Simulation summary

Formula, Symmetry, Case, Functional, Remark, Average electron effective mass [m_e], experiment
NaMnAs, P4/nmm, +2.4% biaxial strain in the (110) plane, TASK, -, 1.66, -
In6GaAlN8, Pm, at 9 GPa, DFT (PBE), doubtful: the gap is so narrow that the bands may be inverted, 0.04, -
GeSi5, P2/m, at 2 GPa, DFT-LDA, doubtful, 0.26, -
NiO, "R-3m, No. 166", -, WC, -, 0.94, -
La3Ti2N3O4, "I-4m2, No. 119", +1% uniaxial deformation along [110], DFT (PBE), -, 0.48, -
low clinoenstatite MgSiO3, -, biaxially strained by +1.6% in the (010) plane, DFT (PBEsol), -, 0.42, -
Zn4InGaO7, "P63/mmc, No. 194", "+2.4% (0001) biaxial strain, out-of-plane dimension fixed", DFT (PBE), -, 0.15, -
NaLiS2, "P63/mmc, No. 194", -, DFT (PBEsol), -, 0.37, -
ZnSiO3, "Pnma, No. 62", -, DFT (PBE), -, 0.32, -
Mg2Pb, "Fm-3m, No. 225", under 6 GPa, mBJ, doubtful: the gap is so narrow that the bands may be inverted, 0.25, Mg2Pb (Fm-3m) at ambient pressure: electron mass 0.04 m_e
BaSrTi2O6, Fm-3m, +1.2% biaxial strain in the (001) plane, DFT (PBE), -, 0.59, -
Pb5Se2Te3, C2/m, +0.5% biaxial strain in the (001) plane, DFT-LDA, doubtful: the gap is so narrow that the bands may be inverted, 0.11, -
InGa2AlO6, "Cm, No. 8", +2% uniaxial deformation along [010], DFT-LDA, -, 0.25, -
Sn2HfZrO6, P4/mmm, -, AM05, doubtful, 0.25, -
Sn5Ge3O8, "Cm, No. 8", -, rVV10, -, 0.43, -
BaSrZr2O6, "I-42m, No. 121", -, vdW-DF-cx, -, 0.69, -
Sn3GeO8, "C2/m, No. 12", biaxially strained by -1.5% in the (001) plane, DFT (PBEsol), -, 0.20, -
AlB2N3, "Cm, No. 8", biaxially strained by +1.2% in the (001) plane, MS2, -, 2.38, -
SrAl2ZrO6, "R32, No. 155", -, DFT (PBE), -, 1.84, -
Nowotny–Juza LiZnP, -, biaxially strained by +2% in the (001) plane, DFT (PBE), doubtful: the result may have an error that comes from the set-up or the analysis, 0.33, -
AlPO4, "I-4, No. 82", "-2.25% (001) biaxial strain, out-of-plane dimension fixed", DFT (PBEsol), -, 0.55, -
CdSiCS, "P3m1, No. 156", -, r2SCAN meta-GGA, -, 0.31, -
Sc2AlBN4, "Pm, No. 6", at the lattice parameters of Ga2AlBN4, MS2, -, 0.99, -
ScGa2AlN4, P3m1, -, DFT (PBE), -, 0.26, -
BaS2, C2/c, +2.25% shear strain between [100] and [010], r2SCAN meta-GGA, doubtful, 0.45, -
Na2Pb2Cl3I3, "P-4m2, No. 115", under 1 GPa, PBEsol+D3(BJ), -, 0.40, -
PbI2, -, 2D slab, DFT (PBEsol), -, 0.25, -
Mo2SSe3, "P-6m2, No. 187", biaxially strained by -1.5% in the (0001) plane, GFN1-xTB (tight binding), doubtful: it relaxed to a cell whose proportions differ from the given one's by over 8%, 1.40, -
Pb5Zr3Ti2O15, "R3m, No. 160", biaxially strained by +2.4% in the (0001) plane, DFT-LDA, -, 0.71, -
Ba2ZrPbO6, P4/mmm, -3% biaxial strain in the (001) plane, DFT (PBEsol), doubtful: the gap is so narrow that the bands may be inverted, 0.17, -
TiC3O8, Cmmm, -, DFT (PBE), doubtful, 1.20, -
β-CrPO4, -, -, r2SCAN meta-GGA, not the ground state, 1.15, -